Calculated properties

We ran transition-state theory on rev-vdW-DF2//r2SCAN+rVV10 on the etch step (*O)3Si(CH3) + HF(g) + NH3(g) → (*O)2SiF(CH3) + *OH + NH3(g) (HF breaking the Si-O back bond, with NH3 as the proton's relay) on a-SiO$_2$ with Si-CH$_3$ species at an areal density of 4.1 nm⁻² (Si center with bond distances of 1.61, 1.64 and 1.66 Å to O and 1.84 Å to C before reaction, 1.66 Å bond cleaved, 1.45 nm² simulation cell) (remark: r2SCAN+rVV10 missed its lab check on barriers; may include the release of crowding strain; one patch of a glass that a learned potential made; one site of one small amorphous model) and found that its log10 of the rate constant of crossing the barrier in s⁻¹ (from the adsorbed state, 25 °C) is 5.9, its log10 of the rate constant of crossing the barrier in s⁻¹ (from the adsorbed state, 250 °C) is 8.4 and its log10 of the rate constant of crossing the barrier in s⁻¹ (from the adsorbed state, 600 °C) is 9.6.
We ran transition-state theory on r2SCAN+rVV10 on the etch step (*Si)GeCl3 + Cl(g) → *Si• + GeCl4(g) (Cl• breaking the last Ge-Si back bond, from the Ge side; once the site has reacted with 2 Cl2; Ge in place of the reacting Si atom) on mono-Cl-terminated Si(100)-(2×1) (one Cl bonded to each dimer atom) (lateral cell area of 1.18 nm²) (remark: this method missed its lab check on barriers; a lower path may exist; includes the strain of a crowded layer; semilocal DFT tends to lower or remove radicals' barriers) and found that its log10 of the rate constant of crossing the barrier in s⁻¹ (from the adsorbed state, 25 °C) is 5.0, its log10 of the rate constant of crossing the barrier in s⁻¹ (from the adsorbed state, 250 °C) is 8.1 and its log10 of the rate constant of crossing the barrier in s⁻¹ (from the adsorbed state, 600 °C) is 9.8.
When the reaction H* + H* → H2(g) (recombinative desorption) at facing atoms of two dimer rows (Si-H and Ge-H) on H-terminated Si(001)-(2×1) (2.36 nm² slab cell) is calculated with transition-state theory on RPBE//r2SCAN+rVV10 (remark: r2SCAN+rVV10 missed its lab check on barriers; the path was followed in a higher electronic state), the log10 of the rate constant of crossing the barrier in s⁻¹ (400 °C) is -1.8, the log10 of the rate constant of crossing the barrier in s⁻¹ (600 °C) is 1.7, the log10 of the rate constant of crossing the barrier in s⁻¹ (800 °C) is 3.8 and the log10 of the rate constant of crossing the barrier in s⁻¹ (1000 °C) is 5.4.